Simulation summary

Task: estimate the the study of doping limits (r²SCAN, against HSE06's band edges) result for Zn2GaSe3Br (P1).
Answer: p-type doping limit relative to the valence band maximum 0.86 eV, n-type Fermi-level limit below E_C 0.92 eV and minimum of the electron and hole doping limits 0.86 eV